Simulation summary

r²SCAN run on trigonal TiNi2In2 [#164] finished: D_calc = 7.96 g/cm³, formation energy with respect to competing phases = 46 meV atom⁻¹, atomisation energy per atom = 4.03 eV/atom, D(E_F) = 0.29 per eV per atom
r2SCAN+rVV10 run on rhombohedral PrNdTe2 [#166] finished: D_calc = 6.99 g/cm³, formation energy with respect to competing phases = 0 meV atom⁻¹, D(E_F) = 0.55 per eV per atom
r2SCAN+rVV10 run on orthorhombic Rb3Li4Mg4H5F10 [#65] finished: D_calc = 3.22 g/cm³, formation energy with respect to competing phases = 39 meV atom⁻¹, atomisation energy per atom = 3.85 eV/atom
r²SCAN run on BaPbLuTaO6 [R3] finished: D_calc = 9.02 g/cm³, formation energy with respect to competing phases = 12 meV atom⁻¹, atomisation energy per atom = 6.46 eV/atom
optB86b-vdW run on Mo2SiSe2S4 [Pc] finished: D_calc = 3.95 g/cm³, formation energy with respect to competing phases = 38 meV atom⁻¹
r²SCAN run on tetragonal PaTcGe [#129] finished: D_calc = 11.03 g/cm³, formation energy with respect to competing phases = 125 meV atom⁻¹, atomisation energy per atom = 5.96 eV/atom, D(E_F) = 0.98 per eV per atom
r2SCAN+U run on monoclinic TlPbCo2GeO4(PO4) [#4] finished: D_calc = 5.93 g/cm³
r²SCAN run on orthorhombic ordered Ge0.25Si0.75C [#31] finished: D_calc = 3.97 g/cm³, formation energy with respect to competing phases = 97 meV atom⁻¹, atomisation energy per atom = 6.17 eV/atom
optB86b-vdW run on trigonal Rb2Ba6Pd [#164] finished: D_calc = 3.46 g/cm³, formation energy with respect to competing phases = 52 meV atom⁻¹, D(E_F) = 1.15 per eV per atom
r²SCAN run on cubic Ca3InO4 [#221] finished: D_calc = 4.41 g/cm³, formation energy with respect to competing phases = 136 meV atom⁻¹, atomisation energy per atom = 5.17 eV/atom, D(E_F) = 0.11 per eV per atom
r²SCAN run on Hf3ZnN [Cmcm] finished: D_calc = 12.53 g/cm³, formation energy with respect to competing phases = -48 meV atom⁻¹, atomisation energy per atom = 6.05 eV/atom, D(E_F) = 0.61 per eV per atom
r2SCAN+rVV10 run on orthorhombic Cu2SiTe3 [#36] finished: D_calc = 5.81 g/cm³, formation energy with respect to competing phases = 29 meV atom⁻¹, atomisation energy per atom = 3.51 eV/atom [measured: Cu2SiTe3 (phase not stated): density 5.47 g/cm³]